1. BaAgO2 (Cmcm), (001) surface, 4.4 Å film: PBE IP 4.27 eV
2. rhombohedral ordered Cd0.2Zn0.8S0.8Se0.2 (R3m), (11-20)-oriented surface, slab thickness = 7.8 Å: PBE IP 5.95 eV
3. AuScO2 (P63/mmc), (10-10) surface, 8.4 Å film: WC IP 5.14 eV
4. rhombohedral ordered Sc0.5Al0.5N (R-3m), (11-20)-oriented surface, slab thickness = 4.5 Å: PBEsol IP 3.65 eV
5. orthorhombic Cu2SrO3 (Pmmn), (100)-oriented surface, slab thickness = 6.0 Å: PBE IP 3.83 eV
6. monoclinic ordered Zr0.5Ti0.5Se0.5S2.5 (Pm), 2D sheet, 2-layer stack: PBE+D3(BJ) (remark: doubtful) IP 5.74 eV
7. orthorhombic AlBN2 (Pmc2_1), (010)-oriented surface, slab thickness = 15.0 Å: TPSS IP 5.19 eV
8. trigonal HfSSe (P3m1), 2D sheet, 4-layer stack: PW91 (remark: doubtful) IP 5.66 eV
9. monoclinic ordered BiSbTe2.5Se0.5 (Cm), (010)-oriented surface, slab thickness = 6.4 Å: PBE IP 4.74 eV
10. B1 PbS, (110)-oriented surface, slab thickness = 8.3 Å: PBE IP 4.42 eV; vs measured: PbS (Fm-3m): ionisation energy = 5 eV (photoemission threshold)
11. CdSe (P63/mmc), (11-20) surface, 4.1 Å film: PBEsol IP 6.06 eV; vs measured: CdSe (P63mc): ionisation energy = 6.65 eV
12. θ-Al2O3 (C2/m), (001) surface, 21.9 Å film: PBEsol IP 6.63 eV